DFT results

| compound | space group | system | functional | remark | conduction-band effective mass [m_e] |
|---|---|---|---|---|---|
| Zr3S2Se4 | #12 | free-standing 2D crystal, 1 layer | rVV10 | doubtful | 0.41 |
| Cu2HfSe3 | #11 | - | DFT (r2SCAN) | doubtful | 0.87 |
| ordered K2PdTe0.5Se1.5 | #8 | - | SCAN+rVV10 | - | 0.60 |
| Hf2ZrSe6 | #12 | - | rev-vdW-DF2 | doubtful: the gap is so narrow that the bands may be inverted | 0.42 |
| perovskite cadmium hafnate | - | - | DFT (PBEsol) | - | 0.31 |
| Mg2CdZnO4 | Cmmm | - | DFT (PBEsol) | - | 0.21 |
| Sr2CaO3 | #164 | - | hybrid DFT (HSE06) | - | 0.52 |
| USb2O6 | C2/m | sheet, 2 layers | r2SCAN+D3(BJ) | doubtful | 4.53 |
| Cs3AgF4 | #71 | - | HISS | - | 0.62 |
| MnTa2F12 | #2 | - | DFT (LDA) | doubtful | 3.27 |
| Cs2SCl4Br2 | #139 | - | r2SCAN+D3(BJ)+SOC | - | 0.54 |
| ordered Hf0.5Zr0.5Sn3S8 | #8 | - | rev-vdW-DF2 | doubtful | 0.48 |
| PbSnPo2 | #166 | - | hybrid DFT (HSE06) | doubtful: the gap is so narrow that the bands may be inverted | 0.08 |
| SnH2F2 | #4 | - | DFT (LDA) | - | 0.72 |
| BaAl2O4 | P21/m | - | LMBJ | doubtful | 2.17 |
| VMnAl2 | #216 | - | hybrid DFT (HSE06) | - | 0.55 |